DFT results

[HSE06] B-doped NiGe(101)/Ge(111) interface (B on Ge site), impurity sheet density 1.79×10¹⁴ cm⁻² (remark: an idealized interface; the same calculation in r2SCAN failed its lab check): solute segregation energy ΔE_seg referenced to a bulk-like site in Ge = -0.56 eV, segregation energy E_seg from the NiGe interior = -0.81 eV, partition energy ΔE_part (NiGe − Ge) = 0.25 eV